| Formula | Space group | Functional | Result |
|---|---|---|---|
| WMoSe2S2 | P3m1 | r2SCAN+rVV10 | hydrostatic pressure coefficient of the energy gap -20.9 meV/GPa; computed dE_g/d ln V 0.84 eV; computed change in the smallest direct energy gap per unit volumetric strain -1.94 eV; bulk modulus B 40.1 GPa |
| Ti2Nb3B6 | Cmmm, #65 | r2SCAN | stiffness coefficient c11 571 GPa; stiffness coefficient c12 98.2 GPa; stiffness coefficient c13 148 GPa; stiffness coefficient c22 536 GPa; stiffness coefficient c23 130 GPa; stiffness coefficient c33 478 GPa |
| Ag4Zn3In | Immm, #71 | r2SCAN | average Bader volume per Ag atom 18.0 Å^3; average Bader volume per Zn atom 14.3 Å^3; average Bader volume per In atom 19.7 Å^3 |
| Ba2CaWN4 | Fddd, #70 | r2SCAN with spin–orbit coupling | valence-band spin-splitting energy 0.00 meV; spin-splitting parameter α of the valence band 0.00 eV Å; conduction band spin-splitting energy 0.00 meV; conduction-band spin-splitting coefficient α 0.00 eV Å |